Ca2Pt3PdAl4 in P-4m2, Au substituting for Pt (4-fold site), 1 in 12 by r2SCAN → ΔE_sub 1.1 eV
galena (PbS) in Fm-3m, Y at the Pb position, substituted fraction x = 1/16 by r2SCAN (remark: doubtful) → ΔE_sub -3.4 eV